Simulation summary

PET-MAD-S 1.6 (machine-learned potential) gives LiTaO3 (P4/mbm) a relative energy E_rel (reference: R3c structure) of 108.5 meV/atom.